rVV10 predicts that C3H5NO2 in P-1 has a theoretical smallest direct gap of 5.258 eV.
r²SCAN-L predicts that YBiO4 in I41/amd (-2.4% biaxial strain in the (001) plane) has a theoretical smallest direct gap of 1.063 eV.
GLLB-SC gives RbLiCuAs in P21/m (+2% biaxial strain in the (001) plane) a theoretical smallest direct gap of 2.086 eV.
PBE0 gives KYbSe2 in P63/mmc (remark: 4f levels left out) a theoretical smallest direct gap of 4.415 eV.
hybrid DFT (HSE06) gives Mg3TeSe2 in Immm (+2% biaxial strain in the (010) plane, other dimensions held) a theoretical smallest direct gap of 1.451 eV, a hole mass (harmonic mean over directions) of 0.503 m_e, an energy relative to the unstrained cell of 7.417 meV/atom and a mean in-plane stress, positive in tension of 2.586 GPa.
hybrid DFT (HSE06) predicts that InBPSb in P3m1 (-1.2% uniaxial strain along [1-100]) has a theoretical smallest direct gap of 1.195 eV.
hybrid DFT (HSE06) gives ZnSe in P63/mmc (remark: doubtful) a theoretical smallest direct gap of 1.725 eV. Experimentally, ZnSe (F-43m) has a band gap of 2.8 eV (0 K).
hybrid DFT (HSE06) predicts that LiLuO2 in I41/amd (+1.5% biaxial strain in the (110) plane) has a theoretical smallest direct gap of 5.587 eV.
r²SCANh predicts that MgCs2SiTeSe3 in Cm has a theoretical smallest direct gap of 3.504 eV and a median energy of the optical transitions of 6.789 eV.
hybrid DFT (HSE06) gives NbRuFeIn in F-43m a theoretical smallest direct gap of 1.389 eV, a shear modulus (Hill average) of 124.2 GPa, a Young's modulus (Hill average) of 313.5 GPa, an elastic constant C11 of 360.6 GPa, an elastic constant C12 of 148.8 GPa and an elastic constant C44 of 138.2 GPa.
r²SCAN50 predicts that K2SiAsP in Ima2 (-2.4% uniaxial strain along [001], other dimensions held) has a theoretical smallest direct gap of 4.558 eV.
evGW@r²SCAN gives CuCd2GaS4 in Pmn21 a theoretical smallest direct gap of 1.649 eV and a median energy of the optical transitions of 6.531 eV.
HSE06+D3 predicts that C8H12S4 in P-1 (at 0.5 GPa) has a theoretical smallest direct gap of 2.714 eV.
HISS gives Nb2Sn3S10 in C2/m a theoretical smallest direct gap of 0.681 eV.
HSE06+D3(BJ) predicts that C6H5FN2 in P-1 has a theoretical smallest direct gap of 4.611 eV.
DFT (r2SCAN) predicts that TiSn3S6Se2 in C2 has a theoretical smallest direct gap of 0.370 eV.
hybrid DFT (HSE06) gives Rb2CuAuCl2Br4 in I4/mmm (at 1.5 GPa) a theoretical smallest direct gap of 0.984 eV.
PBEsol+D3(BJ)+U gives a nanosheet of Na2BrI (on the lattice of Ag2BrI) a theoretical smallest direct gap of 2.999 eV.
r²SCANh gives K4Pt2Te3Se in Cm (+0.8% biaxial strain in the (100) plane) a theoretical smallest direct gap of 1.984 eV.
SCAN0 predicts that CsInMo2O8 in P-3m1 (+2.4% uniaxial strain along [11-20]) has a theoretical smallest direct gap of 6.849 eV.
PBE0 predicts that ScGeNO2 in I212121 has a theoretical smallest direct gap of 4.218 eV.
revTPSS predicts that KInBa2Br6 in R3 has a theoretical smallest direct gap of 3.911 eV.
PBE0@PBE gives KLaHf2O6 in Fm-3m a theoretical smallest direct gap of 5.659 eV.
HSEsol predicts that MgCd3Se4 in P21/m (on the lattice of MgCd3S4) has a theoretical smallest direct gap of 0.813 eV.